Computed values

Within r2SCAN, trigonal intermetallic In7Sn2 (#162) is found to have a C_abs/V of a small sphere in water (400–700 nm) of 4.0 μm²/μm³ and a C_abs/V of a small sphere in water (700–1350 nm) of 1.2 μm²/μm³. Within r2SCAN, monoclinic CoSe2Te (#12) is found to have a C_abs/V of a small sphere in water (400–700 nm) of 19 μm²/μm³ and a C_abs/V of a small sphere in water (700–1350 nm) of 6.0 μm²/μm³. Within r2SCAN, orthorhombic titanium rhodium germanide TiRhGe (#62) is found to have a C_abs/V of a small sphere in water (400–700 nm) of 13 μm²/μm³ and a C_abs/V of a small sphere in water (700–1350 nm) of 3.7 μm²/μm³. Within r2SCAN, cubic intermetallic YScRuRh (#216) is found to have a C_abs/V of a small sphere in water (400–700 nm) of 20 μm²/μm³ and a C_abs/V of a small sphere in water (700–1350 nm) of 6.3 μm²/μm³. Within r2SCAN, cubic intermetallic NdZn (#221) is found to have a C_abs/V of a small sphere in water (400–700 nm) of 16 μm²/μm³ and a C_abs/V of a small sphere in water (700–1350 nm) of 5.0 μm²/μm³. tetragonal AsSeSi2Th4 (#139) was studied in r²SCAN+rVV10, where its C_abs/V of a small sphere in water (400–700 nm) equals 14 μm²/μm³ and its C_abs/V of a small sphere in water (700–1350 nm) equals 11 μm²/μm³. Within r2SCAN, cubic intermetallic V6RhCu (#200) is found to have a C_abs/V of a small sphere in water (400–700 nm) of 11 μm²/μm³ and a C_abs/V of a small sphere in water (700–1350 nm) of 2.6 μm²/μm³. tetragonal yttrium platinum tin phosphide YPt7Sn2P2 (#139) was studied in r2SCAN, where its C_abs/V of a small sphere in water (400–700 nm) equals 13 μm²/μm³ and its C_abs/V of a small sphere in water (700–1350 nm) equals 5.8 μm²/μm³. Within r2SCAN, monoclinic intermetallic Sc5Ni2Ga5 (#12) is found to have a C_abs/V of a small sphere in water (400–700 nm) of 14 μm²/μm³ and a C_abs/V of a small sphere in water (700–1350 nm) of 5.5 μm²/μm³. Within r2SCAN, tetragonal intermetallic ScPt4Zn3 (#139) is found to have a C_abs/V of a small sphere in water (400–700 nm) of 13 μm²/μm³ and a C_abs/V of a small sphere in water (700–1350 nm) of 4.0 μm²/μm³. Within r2SCAN, CaScB12 (P4/mmm) is found to have a C_abs/V of a small sphere in water (400–700 nm) of 11 μm²/μm³ and a C_abs/V of a small sphere in water (700–1350 nm) of 10 μm²/μm³. Within r2SCAN, monoclinic intermetallic La3Ga2Al4 (#12) is found to have a C_abs/V of a small sphere in water (400–700 nm) of 15 μm²/μm³ and a C_abs/V of a small sphere in water (700–1350 nm) of 5.4 μm²/μm³.